According to HISS, Ru3Zn (P-6m2) (-1% (10-10) biaxial strain) has an electronic density of states near the Fermi level (within about 0.2 eV) of 0.375 states/eV per atom, a Fermi-surface average of v_F of 7.389 10⁵ m/s, a strain energy of 5.130 meV per atom and a mean in-plane stress (negative in compression) of -6.281 GPa. At the SOGGA11 level, Zr2SSeTe2 (P3m1) shows an electronic density of states near the Fermi level (within about 0.2 eV) of 0.176 states/eV per atom. According to r2SCAN+rVV10, TaTiC (Pmmn) has an electronic density of states near the Fermi level (within about 0.2 eV) of 0.573 states/eV per atom. At the GGA-PBEsol level, Ti2BN (Cmcm) (+2.25% shear deformation between [100] and [010]) shows an electronic density of states near the Fermi level (within about 0.2 eV) of 0.352 states/eV per atom, a strain energy of 2.143 meV per atom and a stress in shear of 3.199 GPa. According to TM, La2Rh2AlSi (P4mm) (in the La2Co2AlSi lattice) has an electronic density of states near the Fermi level (within about 0.2 eV) of 0.440 states/eV per atom. At the r²SCAN level, Ag2CuSbTe4 (I-42m) (ε = +2% along [100], all other strain components zero) shows an electronic density of states near the Fermi level (within about 0.2 eV) of 0.374 states/eV per atom, a strain energy of 2.223 meV per atom and a σ_uniaxial (tensile > 0) of 1.099 GPa. According to HSE, In4GeS3 (I4/mmm) has an electronic density of states near the Fermi level (within about 0.2 eV) of 0.229 states/eV per atom, a Hill-averaged shear modulus G_H of 35.51 GPa, a Hill-averaged Young's modulus of 90.40 GPa, an elastic tensor component C11 of 119.7 GPa, an elastic tensor component C12 of 38.23 GPa and an elastic tensor component C13 of 38.55 GPa. According to r²SCAN, Cu3SbS4 (P-43m) (on the lattice of Cu3AsS4) has an electronic density of states near the Fermi level (within about 0.2 eV) of 0.175 states/eV per atom. According to r²SCAN, V5Ni (Cmmm) (under 6 GPa pressure) has an electronic density of states near the Fermi level (within about 0.2 eV) of 1.134 states/eV per atom. At the r²SCAN level, Ti2Sn (P63/mmc) shows an electronic density of states near the Fermi level (within about 0.2 eV) of 0.471 states/eV per atom, a Hill-averaged shear modulus G_H of 66.77 GPa, a Hill-averaged Young's modulus of 169.6 GPa, an elastic tensor component C11 of 225.1 GPa, an elastic tensor component C12 of 105.5 GPa and an elastic tensor component C13 of 45.68 GPa. According to DFT-LDA, WRh2 (Cmcm) has an electronic density of states near the Fermi level (within about 0.2 eV) of 0.662 states/eV per atom. At the vdW-DF-cx level, dicalcium cuprate (Immm) shows an electronic density of states near the Fermi level (within about 0.2 eV) of 0.120 states/eV per atom. According to HSE, IrCu7 (Fm-3m) has an electronic density of states near the Fermi level (within about 0.2 eV) of 0.295 states/eV per atom. At the r²SCAN level, PbSi3CGe3 (Amm2) ((010) biaxial strain, ε_∥ = +2.25%, ε_⊥ = 0) shows an electronic density of states near the Fermi level (within about 0.2 eV) of 0.241 states/eV per atom, a strain energy of 8.327 meV per atom and a mean in-plane stress (negative in compression) of 2.985 GPa. At the HSE level, LaRhGa (C2/m) (in the LaCuGa lattice) shows an electronic density of states near the Fermi level (within about 0.2 eV) of 0.587 states/eV per atom. According to HSE, PdCu4Sb (F-43m) (at 12 GPa) has an electronic density of states near the Fermi level (within about 0.2 eV) of 0.326 states/eV per atom. At the GGA-PBEsol level, CaScCu2Al2 (P-3m1) shows an electronic density of states near the Fermi level (within about 0.2 eV) of 0.485 states/eV per atom, a Hill-averaged shear modulus G_H of 43.96 GPa, a Hill-averaged Young's modulus of 108.2 GPa, an elastic tensor component C11 of 166.4 GPa, an elastic tensor component C12 of 53.51 GPa and an elastic tensor component C13 of 24.52 GPa. At the HSE level, NbCoMo4 (Cmm2) (+2.4% (001) biaxial strain) shows an electronic density of states near the Fermi level (within about 0.2 eV) of 0.533 states/eV per atom, a strain energy of 22.01 meV per atom and a mean in-plane stress (negative in compression) of 9.443 GPa. At the r2SCAN+D3(BJ) level, SrSbAs (P3m1) shows an electronic density of states near the Fermi level (within about 0.2 eV) of 0.194 states/eV per atom. According to DFT-LDA, CrRh (Pmma) (under 6 GPa pressure) has an electronic density of states near the Fermi level (within about 0.2 eV) of 0.994 states/eV per atom and a Fermi-surface average of v_F of 3.542 10⁵ m/s. According to r2SCAN+rVV10, ordered LaZn0.5Cd0.5 (Pmm2) (in the La2ZnIn lattice) has an electronic density of states near the Fermi level (within about 0.2 eV) of 0.971 states/eV per atom and a Fermi-surface average of v_F of 2.942 10⁵ m/s. According to r²SCAN, Zr2P2O (C2/m) (-3% (100) biaxial strain) has an electronic density of states near the Fermi level (within about 0.2 eV) of 0.148 states/eV per atom, a strain energy of 25.61 meV per atom and a mean in-plane stress (negative in compression) of -7.642 GPa. According to optB86b-vdW, W6Ge2P (P-62m) has an electronic density of states near the Fermi level (within about 0.2 eV) of 0.794 states/eV per atom. According to DFT-LDA, ZrNb3C4 (Pm-3m) has an electronic density of states near the Fermi level (within about 0.2 eV) of 0.322 states/eV per atom. According to rVV10, Zr3STe3Se2 (P1) has an electronic density of states near the Fermi level (within about 0.2 eV) of 0.136 states/eV per atom, a Hill-averaged shear modulus G_H of 19.11 GPa, a Hill-averaged Young's modulus of 47.28 GPa and a VRH Poisson's ratio of 0.237. According to HSE, La2AgCu (Amm2) has an electronic density of states near the Fermi level (within about 0.2 eV) of 0.689 states/eV per atom, a Fermi-surface average of v_F of 3.052 10⁵ m/s, a Hill-averaged shear modulus G_H of 12.50 GPa, a Hill-averaged Young's modulus of 34.43 GPa, a VRH Poisson's ratio of 0.377 and an isotropic aggregate V_P of 3.059 km/s. According to GGA-PBEsol, MoNi3 (R-3m) has an electronic density of states near the Fermi level (within about 0.2 eV) of 1.504 states/eV per atom, a Fermi-surface average of v_F of 2.526 10⁵ m/s, an electron spin polarization in an energy window around E_F of -39.14 % and a maximum atom-resolved spin moment of 0.415 μB. At the PBEsol+SOC level, YPt3P (P4mm) shows an electronic density of states near the Fermi level (within about 0.2 eV) of 0.477 states/eV per atom. At the MS2 level, PdGaO2 (P63/mmc) shows an electronic density of states near the Fermi level (within about 0.2 eV) of 0.109 states/eV per atom. According to r²SCAN, SrPtSb2 (Cmmm) has an electronic density of states near the Fermi level (within about 0.2 eV) of 0.163 states/eV per atom. According to HSE06+D3(BJ), titanium tritelluride (P2_1/m) (under 8 GPa pressure) has an electronic density of states near the Fermi level (within about 0.2 eV) of 0.233 states/eV per atom. At the optB88-vdW level, In5N4P (R3m) (-1.5% uniaxial strain along [0001]) shows an electronic density of states near the Fermi level (within about 0.2 eV) of 0.068 states/eV per atom.